crystal & system & functional & remark & result \\
\hline
bare Co(0001) & reaction C2H3O2* + H2 → AcOH + H* at a full inhibitor layer of acetic acid (bound by AcOH → C2H3O2* + ½ H2; 6.8 per nm²), 1.47 nm² cell, gas at 10 Pa & transition-state theory on optB88-vdW//r2SCAN+rVV10 & r2SCAN+rVV10 missed its lab check on layers' densities and losses; other bonds change too & Arrhenius activation energy for product desorption into the gas phase at 250 °C 0.55 eV; log10 of the first-order rate constant for desorption of the gaseous product in s⁻¹ at 250 °C 12.5 \\
W(110) with a (2×1) array of threefold-coordinated O adatoms at a coverage of 0.5 ML & inhibitor layer of aniline (bound by aniline → C6H6N* + ½ H2), supercell area of 1.70 nm² & r2SCAN+rVV10 & this method missed its lab check on layers' densities and losses & saturated surface coverage, with filling stopped when sites run out or the energy gain per further molecule is more than 0.6 eV below that of the first 3.5 molecules per nm² \\
amorphous HfO$_2$ film surface with an areal OH density of 6.7/nm² & reaction CHO2* + H2O → HCOOH + OH* at a full inhibitor layer of HCOOH (bound by HCOOH + OH* → CHO2* + H2O; 6.7 per nm²), 1.19 nm² supercell, gas pressure 10 Pa & transition-state theory on r2SCAN+rVV10 & this method missed its lab check on layers' densities and losses; one patch of a glass that a learned potential made; with estimated vibrations & Arrhenius activation energy for product desorption into the gas phase at 250 °C 0.88 eV; log₁₀ of the Arrhenius prefactor for desorption of the gaseous reaction product, in s⁻¹, at 250 °C 18.6; log10 of the first-order rate constant for desorption of the gaseous product in s⁻¹ at 250 °C 10.0 \\
clean Mo(110) surface & Mo(CO)6 adsorbed on a full inhibitor layer of octylphosphonic acid (bound by OctPO3H2 → PC8H18O3* + ½ H2; 5.9 per nm²), less one molecule per cell,, 1.54 nm² supercell, gas pressure 10 Pa & transition-state theory on r2SCAN+rVV10 & not checked against measurements; the reference layer relaxed to a lower form; with estimated vibrations & base-10 logarithm of the equilibrium fractional coverage of the intact adsorbate at 250 °C, without reactions -7.7 \\
bare TiN(100) surface & reaction [C4H9S]* + AlH3(NMe3) → H* + [C4H9S]AlH2(NMe3) (AlH3(NMe3) = trihydrido(trimethylamine)aluminium) at a full inhibitor layer of butanethiol (bound by BuSH → C4H9S* + ½ H2; 5.6 per nm²), less one molecule per cell,, supercell area of 1.78 nm² & optB88-vdW//r2SCAN+rVV10 & not checked against measurements; from a constrained structure, not a true saddle; the products lie above the transition state; the reference layer relaxed to a lower form; the top may be a constrained point on the way into the layer & saddle-point energy relative to the isolated reactants -0.03 eV \\
clean Ru(0001) surface & reaction imidazole → C3H3N2* + H* (by C-H scission), 1.01 nm² supercell, gas pressure 10 Pa & transition-state theory on rev-vdW-DF2//r2SCAN+rVV10 & this method missed its lab check on sticking probabilities; a lower path may exist & E$_a$(from adsorbed state, 250 °C) in the Arrhenius rate law 0.31 eV; decadic logarithm of the rate coefficient in s⁻¹ for reaction out of the adsorbed state at 250 °C 10.9; log10 k$_r$ (reverse reaction, k$_r$ in s⁻¹) at 250 °C 6.2; lg of the reactive collision probability at the surface at 250 °C 0.0 \\
methylated a-SiO$_2$ representing SiOCH, with surface densities of 2.8 nm⁻² for Si-CH$_3$ and 1.4 nm⁻² for OH & reaction O-H* + Ru(tmm)(CO)3 → O-Ru(CO)3(tmm·H)* (Ru(tmm)(CO)3 = tricarbonyl(trimethylenemethane)ruthenium) at a full inhibitor layer of 1,3-diisopropylimidazol-2-ylidene (bound by IiPr + H* → C9H17N2*; 0.7 per nm²), 1.45 nm² supercell, gas pressure 10 Pa & transition-state theory on r2SCAN+rVV10 & not checked against measurements; one patch of a glass that a learned potential made; the slab may have a lower form; with estimated vibrations & log₁₀ of the Arrhenius prefactor for the surface reaction starting from the adsorbed state, in s⁻¹, at 250 °C 13.1; decadic logarithm of the rate coefficient in s⁻¹ for reaction out of the adsorbed state at 250 °C -12.1 \\
clean Cu(111) surface & reaction Si(NCO)4 → Si(NCO)3* + NCO* at a full inhibitor layer of butanethiol (bound by BuSH → C4H9S* + ½ H2; 6.1 per nm²), less one molecule per cell,, 1.48 nm² supercell, gas pressure 10 Pa & transition-state theory on optB88-vdW//r2SCAN+rVV10 & not checked against measurements; a higher saddle may lie on the way; from a constrained structure, not a true saddle; the product can fall back, so it assumes a further step that takes 1 s; with estimated vibrations & log10 of the net turnover frequency in s⁻¹ at 150 °C, neglecting competing reactions -29.3; log10 of the net turnover frequency in s⁻¹ at 250 °C, neglecting competing reactions -26.5; log10 of the net turnover frequency in s⁻¹ at 350 °C, neglecting competing reactions -24.5 \\
a-Si$_3$N$_4$ with 4.3 NH$_2$/nm² and 4.3 NH/nm² & reaction N-H* + MoCp2H2 → N-MoH2(C5H5)* + CpH (MoCp2H2 = bis(cyclopentadienyl)dihydridomolybdenum) at a full inhibitor layer of acetic acid (bound by AcOH + NH2* → C2H3O2* + NH3; 4.3 per nm²), less one molecule per cell,, 1.16 nm² supercell, gas pressure 10 Pa & transition-state theory on HSE06-D3(BJ)//r2SCAN+rVV10 & not checked against measurements; its edge-sharing tetrahedra may be unusually reactive; one patch of a glass that a learned potential made; the slab has a lower form; with estimated vibrations & decadic logarithm of the rate coefficient in s⁻¹ for reaction out of the adsorbed state at 250 °C -23.3 \\
hydroxylated (0001) surface of hexagonal La$_2$O$_3$ with 10.0 OH groups per nm² & reaction HfCl4 → HfCl3* + Cl* at a full inhibitor layer of butanethiol (bound by BuSH + OH* → C4H9S* + H2O; 5.8 per nm²), supercell area of 1.20 nm² & optB88-vdW//r2SCAN+rVV10 & not checked against measurements; an unconfirmed saddle; the inhibitors move aside, over an unknown barrier; the slab has a lower form; the surface has many forms, and lower ones may exist & saddle-point energy relative to the isolated reactants 1.98 eV; E$_{TS}$ − E$_{IS}$, with the adsorbed state as initial state (IS) 2.46 eV; increase in TS energy caused by the inhibitor, relative to the uninhibited surface, each at its best site 4.89 eV \\
wurtzite CoO(0001) with 5.7 bridging OH per nm² (a model of cobalt's native oxide) & reaction MoO2Cl2 → MoO2Cl* + Cl* at a full inhibitor layer of butylphosphonic acid (bound by BuPO3H2 → PC4H10O3* + H*; 2.8 per nm²), less one molecule per cell,, 1.40 nm² cell, gas at 10 Pa & transition-state theory on HSE06-D3(BJ)//r2SCAN+rVV10 & not checked against measurements; the inhibitors move aside, over an unknown barrier; the product can fall back, so it assumes a further step that takes 1 s; with estimated vibrations & log10 of the net turnover frequency in s⁻¹ at 250 °C, neglecting competing reactions 3.8; log10 of the net turnover frequency in s⁻¹ at 400 °C, neglecting competing reactions 3.2; log10 of the net turnover frequency in s⁻¹ at 550 °C, neglecting competing reactions 1.8 \\
hydroxylated monoclinic ZrO2(-111), with 4.5 bridging OH per nm², carrying the product of O-H* + MoO2(acac)2 → O-MoO2(acac)* + Hacac & reaction MoO2(acac)* + H2 → (MoO2(acac)·H2)* (with its H-H bond parted), 1.33 nm² supercell, gas pressure 10 Pa & transition-state theory on HSE06-D3(BJ)//r2SCAN+rVV10 & not checked against measurements; a lower path may exist; with estimated vibrations & decadic logarithm of the rate coefficient in s⁻¹ for reaction out of the adsorbed state at 250 °C -3.1 \\